Computed values

Formula & Symmetry & System & Theory & Theoretical electronic band gap [eV] \\
\hline
HfZrGe2O8 & No. 82 & +1% biaxial strain in the (001) plane & HSE06@PBE & 5.78 \\